Calculated properties

[r2SCAN with semicore states] amorphous InGaZnO4, O atom (bonded to 2 Ga and 1 Zn at 1.83 to 2.00 Å), defect-free, quenched sample 3 (remark: such values missed their lab check; a learned potential made the glass): quadrupole coupling C_Q of ¹⁷O = 6.22 MHz